At the rev-vdW-DF2 level, an ordered monolayer of the carboxylic acid C13H10O2 (R-COOH → RCOO* + H*, R = biphenyl-4-yl, H* on a surface anion) on clean rutile TiO$_{2}$(110) (remark: not checked against measurements; sensitive to the slab's thickness; a small difference, which magnifies errors; at one density or more, not every molecule is bonded to the surface; at one density or more, protons moved, so the layer isn't quite the equation's product) shows a grafting energy per additional molecule between grafting densities of 3.49 and 5.23 nm⁻² (negative = favourable) of -1.8 eV.
At the HSE06 level, Nb$_{Sn}$-Zn$_{Sn}$ in cassiterite (tin dioxide) (charge +1, spin 1, about C1 symmetry, nucleus: Sn with 6 O at 2.03 to 2.08 Å, 4.7 Å from the atom with the most spin) (remark: the isotropic part lacks core polarization) shows an a$_{iso}$(¹¹⁹Sn) of 11.3 MHz and an anisotropic ¹¹⁹Sn hyperfine coupling constant b (A∥ = a + 2b) of 0.19 MHz.
At the ωB97M-V/C-PCM//B3LYP-D4 level, aqueous Si-N bond scission in Si(OH)$_{3}$-NH$_{2}$ (a cluster representing silicon nitride) by H$_{3}$PO$_{4}$ in the presence of H$_{3}$O⁺ (explicit solvation by 3 extra waters, 1 molar etchant in preassociated form, associative channel) (remark: this method missed its lab check) shows a ΔG$_{RC}$ relative to isolated reactants (T = 25 °C) of -26.8 kJ mol⁻¹, a Gibbs free energy of the first transition state (Si-O bond formation) relative to the separated reactants at 25 °C of -1.1 kJ mol⁻¹, a G(adduct intermediate) − G(separated reactants) at 25 °C of -29.8 kJ mol⁻¹, a ΔG‡ of the second TS (Si–N scission with H transfer, 25 °C) measured from the separated reactants of -12.2 kJ mol⁻¹ and a free energy of the product complex with respect to the isolated reactants at 25 °C of -93.3 kJ mol⁻¹.
At the binary-encounter-Bethe (BEB) theory on G0W0 levels//ωB97X-D3(BJ) level, gaseous GaCl2(PH3) (name: dichloro(phosphine)gallium) (remark: this method missed its lab check) shows a total electron ionization (EI) cross-section maximum of 15.2 Å².
At the TASK on r2SCAN+rVV10 geometries level, a polar Pca2_1 Hf$_{0.5}$Zr$_{0.5}$O$_{2}$(001) slab between the B faces of two TiB$_{2}$(0001) electrodes shorted together (film thickness 8 cation planes, chemically ordered alloy, AlB$_{2}$-structured TiB$_{2}$ strained in-plane to match the film, atomically sharp interfaces, single-domain state, P measured from cubic fluorite) (remark: the same calculation in r2SCAN+rVV10 missed its lab check; includes any change in the interface's bonding) shows an n-type SBH difference between polarization states (away from minus toward the electrode) of -1.11 eV.
At the transition-state theory on PBEsol with r2SCAN+rVV10's prefactor level, a single Sn atom adsorbed on Re(0001) (remark: the same calculation in r2SCAN+rVV10 missed its lab check on barriers) shows a Γ$_{hop}$ per path in the easiest direction at 25 °C of 1.4e+10 s⁻¹ and a Γ$_{hop}$ per path in the easiest direction at 100 °C of 3.5e+10 s⁻¹.
At the DD-PBE0 on HSE06 geometries level, the point defect Tc$_{Ti}$ in tetragonal strontium titanate (I4/mcm) (charge +1, spin 1, about C1 symmetry, nucleus: Tc with 6 O at 1.89 to 2.01 Å, part of the defect and with the most spin) (remark: transition-metal guests' couplings missed their lab check; some of the distortion may be the host's own; the orbital term is left out, and may be large) shows an A$_{iso}$(⁹⁹Tc) of -315 MHz and a technetium-99 anisotropic hyperfine coupling b (A∥ = a + 2b) of 63.9 MHz.
According to ωB97M-V//ωB97X-D3(BJ), the vapor-phase conversion of RhH(PF$_{3}$)$_{3}$ and N$_{2}$O to RhH(O)(PF$_{3}$)$_{3}$ and N$_{2}$ via oxygen transfer (remark: this method missed its lab check on transition metals' reaction enthalpies; a species has a lower, rearranged form; a species is a high-lying triplet, not what would really form) has an enthalpy of reaction at 298 K of 3.2 kJ mol⁻¹, a ΔG$_{rxn}$ (100 °C, 1 bar) of 0.1 kJ mol⁻¹, a ΔG$_{rxn}$ (200 °C, 1 bar) of -0.6 kJ mol⁻¹, a ΔG$_{rxn}$ (300 °C, 1 bar) of -1.4 kJ mol⁻¹ and a ΔG$_{rxn}$ (400 °C, 1 bar) of -2.2 kJ mol⁻¹.
According to r2SCAN with semicore states, an O atom (bonded to 1 In, 1 Ga and 1 Zn at 1.83 to 2.19 Å) in a-InGaZnO (In:Ga:Zn = 2:1:1) (melt-quench model no. 8, without defects) (remark: such values missed their lab check; a learned potential made the glass; the sign means little, as η is near 1) has a ¹⁷O quadrupole coupling constant (C_Q) of 3.46 MHz.
At the optB88-vdW//rev-vdW-DF2 level, *SiF$_{3}$N(CH$_{3}$)$_{2}$ → *SiF$_{2}$N(CH$_{3}$)$_{2}$ + *F on Mo$_{5}$Si$_{3}$(110) (Si-terminated) (remark: the same calculation in rev-vdW-DF2 missed its lab check) shows a forward activation barrier from the adsorbed reactant of 0.79 eV and a saddle-point energy with respect to the gaseous reactant of 0.19 eV.
According to r²SCAN, the V_Ti–H complex in hexagonal pentatitanium trisilicide (P6$_{3}$/mcm) (lowest-energy Ti site, H coordinated by 5 Ti) has a H vibrational energy ħω (lowest of three modes, frozen host lattice) of 77 meV, a H LVM energy (middle of 3 modes, fixed host) of 86 meV and a highest vibrational mode energy ħω of H (host atoms fixed) of 126 meV.
According to transition-state theory on rev-vdW-DF2//r2SCAN+rVV10, the reaction N2H4 → NH2* + NH2* (dissociative adsorption) on clean Pd(111) (A = 1.05 nm² per surface cell) (remark: r2SCAN+rVV10 missed its lab check on barriers; its electronic state is in doubt) has a lg(k/s⁻¹), adsorbed state → TS, at 100 °C of 2.9, a lg(k/s⁻¹), adsorbed state → TS, at 200 °C of 5.0, a lg(k/s⁻¹), adsorbed state → TS, at 300 °C of 6.4 and a lg(k/s⁻¹), adsorbed state → TS, at 400 °C of 7.4.